silanol-terminated SiO₂ (α-cristobalite, (101) face) with 4.9 single ≡Si–OH sites per nm², N atom (in C4H12N2Sn; bonded to 2 C and Sn; accepting an H bond from O) of the adsorbed product of the step O-Sn(NMe2)3* + H → O-Sn(NMe2)2* + HNMe2 (earlier: Sn(NMe2)4 binds at O-H and loses NMe2 as HNMe2), adsorbed at a surface density of 0.61 × 10¹⁴ per cm² by PBEsol ΔSCF on r2SCAN+rVV10 geometries (remark: its lab check passed, but had no case like this; the product may have lower forms) -> core-level N 1s binding energy (from the vacuum level of the adsorbate-free surface, calibrated to one measured line) 404.00 eV
clean (0001) surface of β-Si₃N₄, surface N atom (bonded to H and 2 Si; 0.3 Å below the adsorbate-free surface's top heavy atom) beside reacted MeOH (split into CH3O (on Si) and H (on N)), adsorbed at a surface density of 0.67 × 10¹⁴ per cm² by PBEsol ΔSCF on r2SCAN+rVV10 geometries (remark: its lab check passed, but had no case like this; the surface is metastable, as it has a lower form; other products may be lower) -> core-level N 1s binding energy (from the vacuum level of the adsorbate-free surface, calibrated to one measured line) 403.52 eV, core-level N 1s binding-energy shift (relative to the substrate's own line) 0.71 eV
hydroxylated α-Al₂O₃(0001) (15.3 bridging OH/nm²), N atom (in C12H30HfN3; bonded to 2 C and Hf; one of 3 alike) of the adsorbed product of the step O-H* + Hf(NEt2)4 → O-Hf(NEt2)3* + HNEt2, adsorbed at a surface density of 0.73 × 10¹⁴ per cm² by r2SCAN ΔSCF on r2SCAN+rVV10 geometries (remark: its lab check passed, but had no case like this; the product may have lower forms) -> core-level N 1s binding energy (from the vacuum level of the adsorbate-free surface, calibrated to one measured line) 401.09 eV
Ru(0001)-(1×1)-H with H in all fcc hollows, N atom (in C10H31N5Ta, which has no bond to the surface; bonded to 2 C and Ta; N-C 1.45 Å, N-Ta 1.99 Å; one of 3 alike) of reacted Ta(NMe2)5 (turned into C10H31N5Ta (with H from the slab, with no bond to the surface)), adsorbed at a surface density of 0.99 × 10¹⁴ per cm² by RPBE ΔSCF on r2SCAN+rVV10 geometries (remark: its lab check passed, but had no case like this; other products may be lower; the hole is probably overscreened in this small cell; a charge-transfer final state, so the main line may lie higher) -> core-level N 1s binding energy (from the Fermi level, calibrated to one measured line) 399.89 eV
HfO₂(1̄11) (monoclinic, clean surface), N atom (in C2H6N; bonded to 2 C, and to 2 Hf of the surface) of the adsorbed product of the step SiMe3(NMe2) → SiMe3* + NMe2*, adsorbed at a surface density of 0.76 × 10¹⁴ per cm² by r2SCAN ΔSCF on r2SCAN+rVV10 geometries (remark: its lab check passed, but had no case like this; the product may have lower forms) -> core-level N 1s binding energy (from the vacuum level of the adsorbate-free surface, calibrated to one measured line) 402.87 eV
AlN(10-10), with one NH2 on each top Al and one H on each top N, surface N atom (bonded to Al, and to W of the adsorbate; accepting an H bond from N; level with the adsorbate-free surface's top heavy atom) beside the adsorbed product of the step N-H* + WF6 → N-WF5* + HF, coverage 1.08 per nm² by HSE06 ΔSCF on r2SCAN+rVV10 geometries (remark: its lab check passed, but had no case like this; the product may have lower forms) -> core-level N 1s binding energy (from the vacuum level of the adsorbate-free surface, calibrated to one measured line) 400.73 eV, core-level N 1s binding-energy shift (relative to the substrate's own line) -0.21 eV
clean RuAl(110) surface, N atom (bonded to 2 C and Zr, and to Ru of the surface; one of 2 alike) of intact adsorbed ZrCp(NMe2)3, adsorbed at a surface density of 1.00 × 10¹⁴ per cm² by PBEsol ΔSCF on r2SCAN+rVV10 geometries (remark: its lab check passed, but had no case like this) -> core-level N 1s binding energy (from the Fermi level, calibrated to one measured line) 398.85 eV
NH/TiN(111) (1 ML, bulk-continuation N sites), surface N atom (bonded to 3 Ti, and to Hf of the adsorbate; level with the adsorbate-free surface's top heavy atom) beside the adsorbed product of the step N-H* + HfCl4 → N-HfCl3* + HCl, adsorbed at a surface density of 1.08 × 10¹⁴ per cm² by RPBE ΔSCF on r2SCAN+rVV10 geometries (remark: its lab check passed, but had no case like this; an idealized termination; the product may have lower forms) -> core-level N 1s binding energy (from the Fermi level, calibrated to one measured line) 395.98 eV, core-level N 1s binding-energy shift (relative to the substrate's own line) -1.23 eV
Si(100)(2×1) with 0.5 ML OH and 0.5 ML H paired on each dimer, with OH confined to one side of the row, N atom (in C6H16HfN2; bonded to 2 C and Hf; one of 2 alike) of the adsorbed product of the step O-H* + O-Hf(NEtMe)3* → (O)2Hf(NEtMe)2* + HNEtMe (earlier: Hf(NEtMe)4 binds at O-H and loses NEtMe as HNEtMe), adsorbed at a surface density of 0.85 × 10¹⁴ per cm² by HSE06 ΔSCF on r2SCAN+rVV10 geometries (remark: its lab check passed, but had no case like this; the product may have lower forms) -> core-level N 1s binding energy (from the vacuum level of the adsorbate-free surface, calibrated to one measured line) 402.37 eV
OH-terminated amorphous InGaZnO₄ (6.9 OH nm⁻²), N atom (bonded to 2 C and Zr; accepting an H bond from O) of intact adsorbed ZrCp(NMe2)3, adsorbed at a surface density of 0.86 × 10¹⁴ per cm² by HSE06 ΔSCF on r2SCAN+rVV10 geometries (remark: its lab check passed, but had no case like this; one small patch, and a learned potential made the glass; the surface is metastable, as it has a lower form; at best metastable, as a reacted form is lower) -> core-level N 1s binding energy (from the vacuum level of the adsorbate-free surface, calibrated to one measured line) 402.64 eV